Simulation summary

According to scalar-relativistic r2SCAN, the Sr + Tl system (two neutral atoms in free space) (in the lowest electronic state located) has an E(next) − E(lowest) for the electron configurations found at R = 2.8 Å of 0.15 eV and an E(next) − E(lowest) for the electron configurations found at R = 3 Å of 0.13 eV.

According to r2SCAN-D4/SMD//B3LYP-D4, the cleavage of the Mo–O bond by NH3 in water for the MoO2(OH)-OMoO2OH cluster model of MoO3 (3 extra explicit H2O, [etchant] = 1 M, incoming ligand coordinates to the metal first) (remark: this method missed its lab check; the metal has fewer neighbors than in many solids, so may react far more easily than its film; the metal may hold too few waters; ωB97M-V's barriers on metals are below measured ones; forms with a further bridge, which can be much lower, were left out) has a Gibbs energy of activation at 25 °C taken as the largest increase from the reactants or any preceding minimum of 75.4 kJ/mol and a log10 of the per-bond transition state theory rate in s⁻¹ at 25 °C in 1 M etchant of -0.4.

According to DD-PBE0 on HSE06 geometries, lithium incorporated on the zinc sublattice complexed with a zinc-site vacancy in zincite (ZnO) (charge state -2, total spin 1/2, approximate point group C1) has a total lithium spin population of 0.00 electrons, a total oxygen spin population of 0.99 electrons and a total zinc spin population of 0.01 electrons.

At the harmonic transition-state theory on optB88-vdW//rev-vdW-DF2 level, the decomposition of surface-bound Al(CH3)3Cl to surface-bound Al(CH3)2Cl and CH3 on aluminum-terminated RuAl(100) (remark: the same calculation in rev-vdW-DF2 missed its lab check on barriers; only an estimate, as no saddle converged) shows a log10 of the reverse rate constant in s⁻¹ at 300 °C, per site at unit coverages of 6.9.

At the DFT-r2SCAN level, a tungsten interstitial in trigonal LiNbO3 (remark: the guest may have taken a host atom's site) shows a Bader charge of the W atom in charge state +6 of 3.17 e, a Bader charge of the W atom in charge state +5 of 2.86 e and a Bader charge of the W atom in charge state +2 of 2.21 e.

According to ωB97M-V/SMD//B3LYP-D4, HF2⁻ attack on a Si(NH2)3-NHSi(CH3)3 cluster representing SiCN with Si–N bond rupture in aqueous medium (3 extra explicit H2O, [etchant] = 1 M, associative pathway) (remark: this method missed its lab check) has a ΔG_TS4 relative to the sum of the isolated reactants (Si-N scission, T = 25 °C) of 7.6 kJ/mol and a free energy of the product complex with respect to the isolated reactants at 25 °C of -19.4 kJ/mol.

According to DFT-r2SCAN, interstitial H in amorphous InGaZnO4 (cooled at 3 K/ps) (charge +1, as a hydroxyl whose O is bonded to Zn at 2.02 Å, Ga at 2.16 Å, In at 2.32 Å, with the next O 1.74 Å from H) (remark: a learned potential made the glass; this method's wavenumbers just missed their lab check) has a calculated harmonic O-H stretch frequency of 3201 1/cm, a r(O–H) of 0.991 Å and a QTAIM charge of H of 0.61 e.

According to DFT-r2SCAN, ruthenium on a lattice site in cubic diamond (C) (neutral charge state) has an isotropic on-site force constant of Ru of 48.5 eV/Å².

According to r2SCAN+rVV10, polar orthorhombic (Pca21) Hf0.5Zr0.5O2 with Ca on 3.12% of the cation sites and compensating vacancies on 1.56% of the O sites (Zr16Hf15CaO63 SQS (one configuration), (111) film strained biaxially by -1%, collective polarization reversal, anions crossing the cation planes, Pbcm-mediated) (remark: this method missed its lab check; real films switch at far lower fields) has an intrinsic coercive field from the maximum slope of the switching path, forward of 15.9 MV/cm and a homogeneous-switching coercive field from the path's steepest slope, backward of 16.3 MV/cm.

At the HSE06 on r2SCAN geometries level, a Zn atom (bonded to 4 O; 3.50 Å from the defect) at interstitial H (charge -1; as a hydroxyl; nearest metals Ga at 2.5 Å, Zn at 2.7 Å, In at 2.7 Å, Zn at 3.1 Å and In at 3.2 Å) in amorphous phase of In-Ga-Zn-O with 4:1:1 cation stoichiometry (remark: such values missed their lab check; a learned potential made the glass; it may ionize in a larger cell; metals trap two of the electrons, and in HSE06 such forms are almost never as stable as charge +1) shows a ⁶⁷Zn NMR quadrupolar coupling parameter C_Q of 34.3 MHz.

According to DFT-r2SCAN, yttrium incorporated on the lanthanum sublattice in A-La2O3 (spin state with total moment 0 μB for defect charge 0 and 1 μB for defect charge -1) (remark: one charge would lose its carrier to a band; the host also self-traps holes; such energies were too low in their lab check) has a vertical optical emission energy, defect to valence band, charge -1 before capture of 3.48 eV.

At the DD-PBE0 level, a-InGaZnO (In:Ga:Zn = 1:3:6) with one O atom replaced by Cl (O site with Ga–O = 1.84 Å and Zn–O = 1.99, 2.01, 2.07 Å before defect formation) (remark: a learned potential made the glass; not checked against measurements; one site in one model) shows a (+/-) transition level below the conduction band of -0.20 eV.

According to transition-state theory on rev-vdW-DF2//r2SCAN+rVV10 (no better than guessing on published processes), the initial uptake of MoO2Cl2 after the inhibitor pivalic acid (100 Pa; a full layer wherever it stays) on clean Mo(110) vs. a-Si3N4 bearing 4.3 NH2/nm² and 4.3 NH/nm² (partial pressure of the precursor: 10 Pa) (remark: this method missed its lab check on sticking probabilities; first steps on ideal surfaces, not a film's selectivity; one patch of a glass that a learned potential made; the limits are for a further step that takes 1 s or no time; the slab has a lower form; this approach missed its lab check on selectivity; uptake on Si3N4 may be too low) has a lower limit of log_10[R_uptake(Mo(110))/R_uptake(Si3N4)] at 250 °C of 18.6 and an upper limit of the common logarithm of the uptake rate on Mo(110) divided by that on Si3N4, 250 °C of 36.5.

At the PBEsol ΔSCF on r2SCAN+rVV10 geometries level, an N atom (in C9H24HfN3; bonded to 2 C and Hf; one of 2 alike) of the adsorbed product of the step O-H* + Hf(NEtMe)4 → O-Hf(NEtMe)3* + HNEtMe on amorphous SiO2 bearing 4.1 OH groups per square nanometer (adsorption density 0.69 nm⁻²) (remark: its lab check passed, but had no case like this; one small patch, and a learned potential made the glass; the surface is metastable, as it has a lower form; the product may have lower forms) shows a N 1s BE (vs. E_vac of the adsorbate-free surface, one-point calibration to experiment) of 403.45 eV.

At the HSE06-D3(BJ)//r2SCAN+rVV10 level, the reaction NH3(g) → NH2* + H* (dissociative adsorption; NH2 goes to the Si atom and H to the Ge atom) at neighbouring atoms of two dimers in one row (bare Si and bare Ge) on clean Si(001) 2×1 (surface supercell of 2.36 nm²) (remark: r2SCAN+rVV10 missed its lab check on barriers; a state with two lone dangling bonds may have a lower, spin-polarized form) shows a relative energy of the transition state (zero = separated reactants) of -0.40 eV and a reverse activation barrier Ea(rev) of 1.21 eV.

At the ωB97M-V/C-PCM//B3LYP-D4 level, Si–N bond cleavage by F⁻ in the silicon nitride cluster model Si(OH)3-NHSiH3 in aqueous solution (1 further explicit water, etchant at 1 mol/L, associative path) (remark: this method missed its lab check; in ωB97M-V/SMD it lies below a neighboring minimum, so is no barrier from that side; with so few waters the separated reactants lie too high, so the etchant seems too reactive) shows a ΔG of TS2 vs. separated reactants (H transfer, 25 °C) of 35.8 kJ/mol and a G(TS3, Si-N breaking + H transfer) − G(separated reactants) at 25 °C of 36.2 kJ/mol.

According to HSE06 on r2SCAN geometries, an O atom (neighbours Ga at 1.93 Å (which has 4 O), Ga at 1.94 Å (4 O), Ga at 2.13 Å (4 O), Ga at 2.16 Å (4 O); 1.75 Å from the defect) at an O vacancy (charge +1; the missing O was bonded to 2 Ga and 2 Zn; nearest metals Ga at 2.0 Å, Ga at 2.1 Å, Zn at 2.5 Å, Zn at 2.7 Å and Ga at 3.1 Å) in a-GaZnO (Ga:Zn = 5:1) (remark: not checked against measurements; a learned potential made the glass; this form is never the stable one in HSE06) has an oxygen-17 isotropic hyperfine coupling (HFC) of -249 MHz, a principal value of A(¹⁷O) with the smallest magnitude of -239 MHz, a principal ¹⁷O hyperfine coupling constant of intermediate magnitude of -239 MHz and a principal value of A(¹⁷O) with the largest magnitude of -268 MHz.

According to ωB97M-V without VV10//ωB97X-D3(BJ), gaseous P(OH)3 (name: trihydroxyphosphine) has an electric dipole moment of 1.79 D.

According to harmonic transition-state theory on RPBE//rev-vdW-DF2, the reaction CH3C(O)2CHC(CH)O* + O* → CH3C(O)2CHC(C)O* + OH* on Mo(110) has a log10 of the forward rate constant in s⁻¹ at 200 °C, per site at unit coverages of -2.0, a log10 of the forward rate constant in s⁻¹ at 300 °C, per site at unit coverages of 0.6, a log10 of the forward rate constant in s⁻¹ at 400 °C, per site at unit coverages of 2.5 and a log10 of the reverse rate constant in s⁻¹ at 300 °C, per site at unit coverages of 8.1.

According to ωB97M-V with measured sublimation enthalpies and rev-vdW-DF2's formation energy of the solid, the reaction Cu(hfac)(vtms)(g) + 3/2 [Al(N(CH3)2)3]2(g) + 7/2 H2(g) → CuAl2(s) + Al(N(CH3)2)2(hfac)(g) + vtms(g) + 7 HN(CH3)2(g) (hfac: hexafluoroacetylacetonate, vtms: vinyltrimethylsilane, SiC5H12) (remark: this method missed its lab check) has a reaction enthalpy ΔH at T = 298 K of 3.09 eV.

At the r2SCAN+rVV10 level, the reaction Si-C + HCl → Si-Cl + H-C of one molecule with one Si-C bond in organosilicate glass (SiCOH) with CH2 as a quarter of its bridges (modelled as Si32C16O48H32) (at one 1.87 Å bond picked for a low transition state, with the attacked Si bonded to 2 O and 2 C, and the leaving C to 2 H and 2 Si at angles of 108°, 108° and 120° to the bond, in the product) (remark: the glass is a bond-switching model) shows an atoms-in-molecules (AIM) charge on the Si undergoing attack of 3.06 e, a partial charge (Bader) on the leaving C of -0.75 e, a Bader charge on the Cl atom of the molecule of -0.77 e and a Bader charge of the transferred hydrogen of 0.03 e.

At the PBE0-D3(BJ)//ωB97X-D3(BJ) level, the gas-phase DEA reaction RuO2H + e⁻ → RuO2 + H⁻ (remark: not checked against measurements) shows an Eth (thermochemical, 0 K) of 2.03 eV.

At the DD-PBE0 on HSE06 geometries level, a molybdenum interstitial in diamond cubic Si [Fd-3m] (charge +1, spin 1/2, about C3v symmetry, nucleus: Mo with 10 Si at 2.43 to 2.80 Å, part of the defect and with the most spin) (remark: sensitive to the k-mesh) shows a site spin magnetisation (Voronoi-cell integration) of 0.305 electrons.

According to DFT-r2SCAN, O trapped at a vacancy in Nb [Im-3m] (O next to 5 Nb, including the vacancy's formation, O taken from O2 gas) (remark: not checked against measurements) has a solution energy E_sol excluding zero-point energy of -2.24 eV and a solution energy E_sol including zero-point energy of -2.21 eV.